Computed values

| formula | case | method | remark | initial-state Ta 4f7/2 chemical shift referenced to Ta bonded to 5 Cl atoms in the free TaCl5 molecule [eV] |
|---|---|---|---|---|
| (0001) surface of β-Si3N4 with 6.0 F/nm² and 6.0 NH/nm² | Ta atom (bonded to 5 Cl, and to F of the surface) of intact adsorbed TaCl5, coverage 0.67 per nm² | r2SCAN ΔSCF on r2SCAN+rVV10 geometries | not checked against measurements; less sure for a transition metal in a compound | -0.07 |